First-principles data

Compound; Space group; Theory; Magnetic moment [μB per atom]
K2PtCl6-type ZrTl2Cl6; -; r2SCAN+rVV10; 0.00
ScTe5; Cmcm; r2SCAN+rVV10; 0.00